Simulation summary

Ga₃In₃P₅As [P3m1], -1% [11̄00] uniaxial strain / PET-MAD-S 1.6 (machine-learned potential) / atomic volume 23.3 Å^3/atom
Ta₂TiNb₂C₅ [R3m] / rMS-RPBEl / atomic volume 11.0 Å^3/atom